Computed values

## Ag2HgSiSe3Te (space group Cm), (010) surface, 8.3 Å film
r²SCAN+SOC results
valence band maximum below the vacuum level: 5.84 eV